SbGaO2Se (P4mm, tetragonal), -0.75% biaxial strain parallel to (001) / r2SCAN0 / computed minimum direct band gap: 3.656 eV / median of the energy distribution of optical transitions: 6.764 eV
PtPd5 (C2/m) / MACE-MPA-0 (machine-learned potential) / modulus of rigidity (Hill average): 52.20 GPa / VRH-averaged elastic modulus E: 141.5 GPa / Poisson's ratio νH in the Hill approximation: 0.355 / longitudinal wave velocity of the polycrystalline aggregate: 4.226 km s⁻¹ / transverse sound velocity vt of the polycrystalline aggregate: 2.002 km s⁻¹ / elastic Debye temperature θD: 269.2 K
M-type lutetium tantalate, -0.5% biaxial strain parallel to (001) / HSE06 / longest O bond length in the first coordination shell: 1.949 Å / relative change in the (001) interplanar spacing: 0.427 %
W5AlTa4 (P4/mmm, tetragonal), -2.4% biaxial strain parallel to (100) / PBEsol / volume: 15.9 Å³/atom
C18H10Cl2Bi2 (P21/c, monoclinic) / HSE06+D3 (remark: doubtful) / harmonic mean of the directional hole effective masses: 2.506 m0
Co2Pd2Cu3 (Imm2), +1% uniaxial strain along [100] / HSEsol / computed band gap: 0.00 eV
PdTa (P4/nmm, tetragonal), uniaxially strained by +1% along [100] / MS-PBEl / mean density of states in a window of roughly ±0.2 eV centred on EF: 0.508 states/eV per atom / mean Fermi velocity ⟨vF⟩: 4.741 10⁵ m/s / E(ε) − E(0): 0.587 meV per atom / uniaxial stress (tension positive): 1.105 GPa
Cr3Se4 (R-3) / MACE-MPA-0 (machine-learned potential) / lowest zone-center optical phonon frequency (negative if imaginary): 66.32 cm⁻¹
aluminum titanate (Al2TiO5) (Pnnm, orthorhombic) / HSE06 / computed minimum direct band gap: 5.553 eV
Lu2SiSe (R-3m, rhombohedral) / HISS / volume: 23.4 Å³/atom
Zr3Nb3N4O6 (Amm2) / MS-B86bl (remark: doubtful: it includes the strain energy of another functional's geometry) / formation enthalpy: -2.05 eV per atom
CuYGe (P-6m2, hexagonal) / optPBE-vdW / computed band gap: 0.00 eV
CuNa2Cl3 (I4/mmm, tetragonal) / PBEsol / formation enthalpy: -1.27 eV per atom
Ni2BaGe (P63/mmc, hexagonal) / HSE06 / computed band gap: 0.00 eV
montroydite (HgO) (Pnma), +1.5% uniaxial strain along [100] / r2SCAN+D3(BJ) (remark: without LO-TO splitting) / highest phonon wavenumber at q = 0 (without LO–TO splitting): 583 cm⁻¹
SnCdSSe (Pmm2, orthorhombic) / r2SCAN+rVV10 / mean density of states in a window of roughly ±0.2 eV centred on EF: 0.184 states/eV per atom